Computed values

[HSE06 hybrid DFT] YMoO3 (Pnma): atomic volume = 12.1 Å3/atom
[r²SCAN+rVV10] SiTe3 (P21/c): atomic volume = 37.0 Å3/atom